Sr2RhCu3As4 (space group P-4m2, #115)
functional: r2SCAN
n(As 4p) per atom summed over filled states: 4.1
mean energy of the filled arsenic 4p states measured from the Fermi level: -3.68 eV

Ca2ScHfP4 (space group P2/m)
functional: r2SCAN
n(Sc 3d) per atom summed over filled states: 1.7
n(Hf 5d) per atom summed over filled states: 2.8
n(P 3p) per atom summed over filled states: 4.3
mean energy of the filled phosphorus 3p states measured from the Fermi level: -1.76 eV

La8CoGa3 (space group P63mc)
functional: r2SCAN
n(La 5d) per atom summed over filled states: 2.2
mean energy of the filled lanthanum 5d states measured from the Fermi level: -1.51 eV
n(La 4f) per atom summed over filled states: 0.2
mean energy of the filled lanthanum 4f states measured from the Fermi level: -1.12 eV
n(Co 3d) per atom summed over filled states: 7.8
mean energy of the filled cobalt 3d states measured from the Fermi level: -1.81 eV

Ba2Pt4CuGe3 (space group P-4m2, #115)
functional: r2SCAN
n(Ba 5p) per atom summed over filled states: 6.0
mean energy of the filled barium 5p states measured from the Fermi level: -13.14 eV
n(Pt 5d) per atom summed over filled states: 9.1
mean energy of the filled platinum 5d states measured from the Fermi level: -3.38 eV
n(Cu 3d) per atom summed over filled states: 9.8
mean energy of the filled copper 3d states measured from the Fermi level: -2.40 eV

Ge2TeS2 (space group Cc, #9)
functional: r²SCAN+rVV10
n(Ge 4s) per atom summed over filled states: 1.5
occupied Ge 4s band center relative to the valence band maximum: -7.93 eV
n(Ge 4p) per atom summed over filled states: 2.1
n(Te 5s) per atom summed over filled states: 1.8
occupied Te 5s band center relative to the valence band maximum: -10.59 eV
n(Te 5p) per atom summed over filled states: 4.1

CeMn2UO8 (space group I-4, #82)
functional: r²SCAN+U
n(U 6d) per atom summed over filled states: 1.6
occupied U 6d band center relative to the valence band maximum: -4.41 eV
n(U 5f) per atom summed over filled states: 2.3
occupied U 5f band center relative to the valence band maximum: -2.70 eV
n(O 2p) per atom summed over filled states: 4.7
occupied O 2p band center relative to the valence band maximum: -3.01 eV

Cu5O2(PO4)2 (space group P-1, #2)
functional: r2SCAN
n(Cu 3d) per atom summed over filled states: 9.2
occupied Cu 3d band center relative to the valence band maximum: -2.13 eV
n(P 3p) per atom summed over filled states: 1.1
occupied P 3p band center relative to the valence band maximum: -6.28 eV
n(O 2p) per atom summed over filled states: 5.1
occupied O 2p band center relative to the valence band maximum: -4.11 eV

Gd9Bi5O5 (space group P4/n, #85)
functional: r2SCAN
n(Bi 6p) per atom summed over filled states: 3.8
mean energy of the filled bismuth 6p states measured from the Fermi level: -2.77 eV
n(O 2p) per atom summed over filled states: 4.8
mean energy of the filled oxygen 2p states measured from the Fermi level: -5.88 eV

Ca2InIrO6 (space group P2_1/c, #14)
functional: r2SCAN
n(O 2p) per atom summed over filled states: 5.1
occupied O 2p band center relative to the valence band maximum: -3.57 eV

Y2SbS (space group R-3m)
functional: r²SCAN+rVV10
n(Y 4d) per atom summed over filled states: 2.1
n(Sb 5s) per atom summed over filled states: 1.5
mean energy of the filled antimony 5s states measured from the Fermi level: -9.77 eV
n(Sb 5p) per atom summed over filled states: 3.9
mean energy of the filled antimony 5p states measured from the Fermi level: -2.82 eV
n(S 3p) per atom summed over filled states: 4.7

Ag3HfS4 (space group P-43m, #215)
functional: r²SCAN+rVV10
n(Ag 4d) per atom summed over filled states: 9.7
mean energy of the filled silver 4d states measured from the Fermi level: -3.42 eV
n(Hf 5d) per atom summed over filled states: 3.0
n(S 3p) per atom summed over filled states: 4.7
mean energy of the filled sulfur 3p states measured from the Fermi level: -2.40 eV

Pb3GeO5 (space group P2_1, #4)
functional: r2SCAN
n(Pb 6s) per atom summed over filled states: 1.8
occupied Pb 6s band center relative to the valence band maximum: -5.70 eV
n(Pb 6p) per atom summed over filled states: 1.1
occupied Pb 6p band center relative to the valence band maximum: -2.78 eV
n(Ge 4s) per atom summed over filled states: 0.6
occupied Ge 4s band center relative to the valence band maximum: -7.14 eV

CsRbGeOS2 (space group C2/m, #12)
functional: r²SCAN+rVV10
n(Cs 5p) per atom summed over filled states: 6.0
occupied Cs 5p band center relative to the valence band maximum: -7.15 eV
n(Rb 4p) per atom summed over filled states: 6.0
occupied Rb 4p band center relative to the valence band maximum: -9.95 eV
n(Ge 4s) per atom summed over filled states: 0.9
occupied Ge 4s band center relative to the valence band maximum: -8.52 eV

Sr2Rh4ZnSb3 (space group P-4m2)
functional: r2SCAN
n(Sb 5p) per atom summed over filled states: 3.6
mean energy of the filled antimony 5p states measured from the Fermi level: -3.71 eV

C8H9I3O2Te (space group P-1, #2)
functional: r²SCAN+rVV10
n(Te 5s) per atom summed over filled states: 1.8
occupied Te 5s band center relative to the valence band maximum: -11.32 eV
n(Te 5p) per atom summed over filled states: 3.2
occupied Te 5p band center relative to the valence band maximum: -3.57 eV
n(I 5p) per atom summed over filled states: 5.1
occupied I 5p band center relative to the valence band maximum: -1.52 eV

C8H7N3O3S (space group P-1, #2)
functional: r²SCAN+rVV10
n(N 2p) per atom summed over filled states: 3.4
occupied N 2p band center relative to the valence band maximum: -4.29 eV
n(S 3p) per atom summed over filled states: 3.7
occupied S 3p band center relative to the valence band maximum: -3.71 eV

C11H17CdCl2N3 (space group P-1, #2)
functional: r²SCAN+rVV10
n(N 2p) per atom summed over filled states: 3.5
occupied N 2p band center relative to the valence band maximum: -4.20 eV
n(H 1s) per atom summed over filled states: 0.7
occupied H 1s band center relative to the valence band maximum: -5.25 eV
n(Cd 4d) per atom summed over filled states: 10
occupied Cd 4d band center relative to the valence band maximum: -6.59 eV

Pd7InBi2Sb2 (space group C2/m, #12)
functional: r2SCAN
n(Sb 5p) per atom summed over filled states: 3.2
mean energy of the filled antimony 5p states measured from the Fermi level: -3.36 eV

ZrNiAl-type LaPdSn
functional: r2SCAN
n(La 5d) per atom summed over filled states: 2.1
mean energy of the filled lanthanum 5d states measured from the Fermi level: -2.51 eV
n(La 4f) per atom summed over filled states: 0.2
mean energy of the filled lanthanum 4f states measured from the Fermi level: -2.05 eV
n(Pd 4d) per atom summed over filled states: 9.2
mean energy of the filled palladium 4d states measured from the Fermi level: -3.56 eV

Mg2VNi3Sb3 (space group Cc, #9)
functional: r2SCAN
n(Sb 5p) per atom summed over filled states: 4.1
occupied Sb 5p band center relative to the valence band maximum: -3.75 eV

MnPdAuAl (space group F-43m, #216)
functional: r2SCAN
n(Al 3p) per atom summed over filled states: 2.6
mean energy of the filled aluminum 3p states measured from the Fermi level: -3.91 eV

Y2Ag2Se3S (space group Cm, #8)
functional: r2SCAN
n(Ag 4d) per atom summed over filled states: 9.8
occupied Ag 4d band center relative to the valence band maximum: -3.76 eV
n(Y 4d) per atom summed over filled states: 1.8
n(Se 4p) per atom summed over filled states: 4.8
occupied Se 4p band center relative to the valence band maximum: -2.74 eV
n(S 3p) per atom summed over filled states: 4.8

Pd5AuTe (space group P4/mmm, #123)
functional: r2SCAN
n(Te 5p) per atom summed over filled states: 3.9
mean energy of the filled tellurium 5p states measured from the Fermi level: -5.15 eV

NdCr2Si2 (space group I4/mmm, #139)
functional: r2SCAN
n(Nd 5d) per atom summed over filled states: 2.3
mean energy of the filled neodymium 5d states measured from the Fermi level: -2.25 eV
n(Cr 3d) per atom summed over filled states: 5.0
mean energy of the filled chromium 3d states measured from the Fermi level: -1.88 eV
n(Si 3p) per atom summed over filled states: 3.1
mean energy of the filled silicon 3p states measured from the Fermi level: -2.75 eV